Computed values

We ran r2SCAN on Zr2WRu3Si3 (space group Amm2) (-1.5% biaxial strain in the (001) plane) and found that its maximum first-shell bond length around silicon is 2.766 Å and its lattice strain Δd/d_0 of the (001) planes is 1.343 %.